Calculated properties

At the DFT (PBE) level, AsAuP2S7 (space group No. 5) shows an average electron effective mass of 0.48 m₀.
At the r2SCAN meta-GGA level, Ba3O7Zr2 (space group No. 139) shows an average electron effective mass of 0.54 m₀.